Simulation summary

Task: estimate the r2SCAN+rVV10 result for NbTcS4 (Pm).
Answer: avg. Bader vol. (Nb) 11.8 Å^3, avg. Bader vol. (Tc) 13.3 Å^3 and avg. Bader vol. (S) 21.2 Å^3

Task: estimate the DFT (r2SCAN) result for Rb$_4$Ag$_3$F$_{10}$ (I4/mmm).
Answer: avg. Bader vol. (Rb) 25.3 Å^3, avg. Bader vol. (Ag) 14.1 Å^3 and avg. Bader vol. (F) 15.0 Å^3